We ran DFT-r2SCAN on K3 Mo1 Se4 in I-43m and found that its mass per unit volume is 3.456 g/cm3, its average nearest-neighbor distance is 2.708 Å, its a-axis length is 7.981 Å and its average Se-site bond length (first coordination sphere) is 2.377 Å.
When Ge1 S1 Sn1 Te1 in P4/mmm is calculated with DFT-r2SCAN, the mass per unit volume is 5.525 g/cm3, the average nearest-neighbor distance is 2.922 Å, the a-axis length is 4.249 Å, the c is 5.843 Å and the Ge-site bond length averaged over the 6 nearest neighbours is 2.977 Å.
We ran DFT-r2SCAN on diantimony trioxide in R-3c and found that its mass per unit volume is 6.216 g/cm3, its average nearest-neighbor distance is 2.086 Å, its a-axis length is 6.402 Å, its c is 13.16 Å and its O-site bond length averaged over the 4 nearest neighbours is 2.338 Å. Measurements on Sb2O3 (phase not stated) find a density of 5.67 g/cm³ (printed as specific gravity).
When Fr2 Li1 Na1 S2 in P-4m2 is calculated with DFT-PBEsol, the mass per unit volume is 5.256 g/cm3, the average nearest-neighbor distance is 2.985 Å, the a-axis length is 4.638 Å, the c is 7.933 Å and the S-site bond length averaged over the 4 nearest neighbours is 2.707 Å.
We ran DFT-r2SCAN on Bi3 O7 Si1 in C222_1 and found that its mass per unit volume is 8.774 g/cm3, its average nearest-neighbor distance is 2.022 Å, its a-axis length is 7.621 Å, its b-axis lattice constant is 10.38 Å, its c is 7.337 Å and its Si-site bond length averaged over the 6 nearest neighbours is 1.846 Å.
We ran r2SCAN+D3(BJ) on antimony selenide bromide in P3m1 (P3m1 order with 25% unlike pairs) and found that its mass per unit volume is 5.381 g/cm3, its average nearest-neighbor distance is 2.875 Å, its a-axis length is 3.911 Å and its c is 26.15 Å. When SbSeBr (Pnma) is measured, the density is 5.57 g/cm³ (298 K, X-ray).
We ran DFT-r2SCAN on Cd1 Cu2 S4 Si1 in Aem2 and found that its mass per unit volume is 4.221 g/cm3, its average nearest-neighbor distance is 2.222 Å, its a-axis length is 7.561 Å, its b-axis lattice constant is 7.613 Å and its c is 10.82 Å. When Cd1 Cu2 S4 Si1 (wurtz-stannite, Pmn21) is measured, the density is 4.258 g/cm³ (300 K, X-ray).
We ran DFT-r2SCAN on Al2 Co3 Ga1 in I4/mmm (I4/mmm order with 56% unlike pairs) and found that its mass per unit volume is 7.353 g/cm3, its average nearest-neighbor distance is 2.445 Å, its a-axis length is 3.997 Å and its c is 16.99 Å.
We ran DFT-r2SCAN on Cd1 Se2 in Fm-3m and found that its mass per unit volume is 6.049 g/cm3, its average nearest-neighbor distance is 2.889 Å, its a-axis length is 6.671 Å and its Cd-site bond length averaged over the 8 nearest neighbours is 2.889 Å.
When Cu1 Na6 S4 in P6_3mc is calculated with DFT-r2SCAN, the mass per unit volume is 2.388 g/cm3, the average nearest-neighbor distance is 2.576 Å, the a-axis length is 8.897 Å, the c is 6.689 Å and the Cu-site bond length averaged over the 4 nearest neighbours is 2.325 Å.
We ran DFT-r2SCAN on HgS in R3m and found that its mass per unit volume is 7.380 g/cm3, its average nearest-neighbor distance is 2.569 Å, its a-axis length is 4.200 Å, its c is 51.40 Å and its Hg-site bond length averaged over the 4 nearest neighbours is 2.571 Å. In experiments on HgS (P3121), the density is 8.09 g/cm³ (vermilion).
We ran DFT-r2SCAN on Ag1 Fe2 Sb1 Te4 in Aem2 (remark: not the ground state) and found that its mass per unit volume is 5.582 g/cm3, its average nearest-neighbor distance is 2.671 Å, its a-axis length is 8.915 Å, its b-axis lattice constant is 8.943 Å and its c is 12.71 Å.
When Ba1 Nb1 O6 Sr1 Y1 in I-4 is calculated with DFT-HSE06, the mass per unit volume is 5.767 g/cm3, the average nearest-neighbor distance is 2.152 Å, the a-axis length is 5.858 Å, the c is 8.438 Å and the Nb-site bond length averaged over the 6 nearest neighbours is 1.987 Å.
We ran DFT-r2SCAN on Ni2 Si2 Zn1 in C2/m and found that its mass per unit volume is 5.839 g/cm3, its average nearest-neighbor distance is 2.329 Å, its a-axis length is 5.182 Å, its b-axis lattice constant is 6.331 Å, its c is 4.323 Å and its interaxial angle β in the conventional cell is 106.6 deg.
When InSeBr in P63mc is calculated with HSE06+D3, the mass per unit volume is 5.234 g/cm3, the average nearest-neighbor distance is 2.721 Å, the a-axis length is 3.950 Å, the c is 12.86 Å and the In-site bond length averaged over the 6 nearest neighbours is 2.768 Å. In experiments on InSeBr (CdCl2 type, R-3m), the density is 5.11 g/cm³ (experimental density, not X-ray).
We ran DFT-HSE06 on Sr2Ti2SnO8 in C2/m and found that its mass per unit volume is 4.769 g/cm3, its average nearest-neighbor distance is 2.026 Å, its a-axis length is 11.80 Å, its b-axis lattice constant is 6.153 Å, its c is 5.308 Å and its interaxial angle β in the conventional cell is 110.7 deg.